DFT results

| formula | symmetry | theory | m_e* [m_e] |
|---|---|---|---|
| Ba2SrCaZr4O12 | I4/mmm | PBE | 0.51 |